DFT results

| Crystal | Space group | Functional | Result | measured |
|---|---|---|---|---|
| ZrTa₂N | P4/nmm | r²SCAN | density 12.59 g/cm³; energy above competing phases 36 meV/atom; cohesive energy 7.54 eV/atom; states at Fermi level 0.62 per eV per atom | - |
| zircon-type gadolinium orthovanadate | - | r²SCAN | density 5.48 g/cm³; energy above competing phases -211 meV/atom; cohesive energy 6.59 eV/atom | density 5.48 g/cm³ (zircon, single crystal) |
| Er6Al2Ge7 | C2/m | r²SCAN | density 8.37 g/cm³; energy above competing phases 11 meV/atom; states at Fermi level 0.34 per eV per atom | - |
| Ti₈W₇ | P4₂/mnm | r²SCAN | density 11.38 g/cm³; energy above competing phases 122 meV/atom; cohesive energy 6.14 eV/atom; states at Fermi level 0.70 per eV per atom | - |
| La₆Al₃S₁₄ | P3 | r²SCAN | density 4.19 g/cm³; energy above competing phases 42 meV/atom; cohesive energy 5.35 eV/atom; states at Fermi level 0.39 per eV per atom | - |
| PbBi | P6̄m2 | r²SCAN | density 11.04 g/cm³; energy above competing phases 94 meV/atom; cohesive energy 2.46 eV/atom; states at Fermi level 0.53 per eV per atom | - |
| chalcopyrite MgSnAs₂ | I4̄2d | r²SCAN | density 4.40 g/cm³; energy above competing phases -40 meV/atom; cohesive energy 3.09 eV/atom | - |
| zircon-type hafnium(IV) silicate | - | r²SCAN | density 6.95 g/cm³; energy above competing phases -40 meV/atom; cohesive energy 7.18 eV/atom | density 7 g/cm³ (tetragonal, 298 K) |
| molybdenum mononitride | P6₃/mmc | r²SCAN | density 9.14 g/cm³; cohesive energy 5.71 eV/atom; states at Fermi level 0.34 per eV per atom | MoN (hexagonal): density 9.18 g/cm³ (theoretical density) |
| calcium ethanedioate | Pmna | r2SCAN+rVV10 | density 1.97 g/cm³; energy above competing phases 94 meV/atom; cohesive energy 6.12 eV/atom | - |
| Ni₂ZrGe | Pnma | r²SCAN | density 8.18 g/cm³; energy above competing phases 70 meV/atom; cohesive energy 5.32 eV/atom; states at Fermi level 0.48 per eV per atom | - |
| Hf2ZnN | Cmcm | r²SCAN | density 12.11 g/cm³; energy above competing phases 41 meV/atom; cohesive energy 5.84 eV/atom; states at Fermi level 0.39 per eV per atom | - |
| C49 titanium disilicide | - | r²SCAN | density 4.07 g/cm³; energy above competing phases -16 meV/atom; cohesive energy 5.22 eV/atom; states at Fermi level 0.24 per eV per atom | density 3.85 g/cm³ (C49, X-ray) |
| cubic perovskite BaNbO₃ | Pm3̄m | r²SCAN | density 6.70 g/cm³; energy above competing phases -21 meV/atom; cohesive energy 6.51 eV/atom | - |
| HfZrC | Imma | r²SCAN | density 9.20 g/cm³; energy above competing phases 11 meV/atom; cohesive energy 7.31 eV/atom; states at Fermi level 0.31 per eV per atom | - |
| Ti₈ON₃ | Immm | r²SCAN | density 4.98 g/cm³; energy above competing phases 8 meV/atom; cohesive energy 6.14 eV/atom; states at Fermi level 0.47 per eV per atom | - |